DFT (r2SCAN) predicts that B4 Hf1 Re1 (Pbam) has a volume of 10 Å³ per atom. DFT (r2SCAN) predicts that Ba3 N3 Sc1 (Cmce) has a volume of 21 Å³ per atom.